Calculated properties

- ZrTi2N3 (P-3m1), C substituting for N (site 2 of 4), 1 in 24: r2SCAN+D3(BJ)-ATM DOS near E_F (about ±0.4 eV) 0.370 states/eV per atom
- CoGaSn (Ima2, no. 46): DFT-r2SCAN DOS near E_F (about ±0.4 eV) 0.682 states/eV per atom
- HfPd12In3 (P4/mmm), Li substituting for Pd (site 2 of 5), 1 in 24: DFT-PBEsol DOS near E_F (about ±0.4 eV) 0.583 states/eV per atom
- NiAu2In (P4/mmm), neutral Ni vacancy, 32-atom cell: optPBE-vdW DOS near E_F (about ±0.4 eV) 0.454 states/eV per atom
- Cr8N (P42/mnm): DFT-r2SCAN DOS near E_F (about ±0.4 eV) 0.876 states/eV per atom
- spinel mercury chromium selenide, neutral V_{Se} center, supercell size: 28 atoms: DFT-r2SCAN DOS near E_F (about ±0.4 eV) 0.087 states/eV per atom, spin polarisation near the Fermi level 88.10 %, net spin magnetisation per cell 24 Bohr magnetons, largest local magnetic moment (spin contribution) 3.129 Bohr magnetons
- LaAu2Ge2 (I4/mmm, no. 139): OFR2 DOS near E_F (about ±0.4 eV) 0.296 states/eV per atom
- Ti2NbSi6 (C222), neutral H interstitial, 36-atom cell: DFT-PBEsol DOS near E_F (about ±0.4 eV) 0.300 states/eV per atom